First-principles data

## Rb2DyHoTe4 (P2/m)
r2SCAN+rVV10 shifted to the HSE06 gap results
index of refraction at 589 nm for light polarized perpendicular to the ab-plane: 2.58
refractive index n_a at 589 nm: 2.86
refractive index at 589 nm for light polarized along b: 2.86

## Cs2TeF6 (P63mc)
r2SCAN shifted to the HSE06 gap results
refractive index at 589 nm (E ⊥ c): 1.60
index of refraction for c-polarized light (589 nm): 1.54

## RbPt2O3 (R-3m)
r2SCAN shifted to the HSE06 gap + SOC results
refractive index at 589 nm (E ⊥ c): 2.63
index of refraction for c-polarized light (589 nm): 2.02

## C14H8Cu2N6O (C2/c)
r2SCAN+rVV10 shifted to the HSE06 gap results
refractive index n for 589 nm light polarised at 3° to the c axis: 1.84
n(589 nm) nearly ⊥ bc: 2.16
refractive index at 589 nm for light polarized along b: 2.17

## TlNpGeO5 (C2/c)
r2SCAN shifted to the HSE06 gap results
refractive index at 589 nm in a direction 24° from the a axis: 2.14
refractive index for 589 nm light polarised at an angle of 23° to the b-axis: 2.15
refractive index n for 589 nm light polarised at 15° to the c axis: 2.19

## Mg14ZnNiO16 (P4/mmm)
r2SCAN+U shifted to the HSE06 gap results
refractive index at 589 nm (E ⊥ c): 1.73
index of refraction for c-polarized light (589 nm): 1.74

## Cs2EuP2O7 (C2/c)
r2SCAN shifted to the HSE06 gap results
index of refraction at 589 nm for light polarized perpendicular to the ab-plane: 1.64
refractive index n_a at 589 nm: 1.66
refractive index at 589 nm for light polarized along b: 1.66

## orthorhombic perovskite SrTcO3 (Pnma)
r2SCAN shifted to the HSE06 gap results
refractive index n_a at 589 nm: 2.72
refractive index at 589 nm for light polarized along b: 2.73
index of refraction for c-polarized light (589 nm): 2.73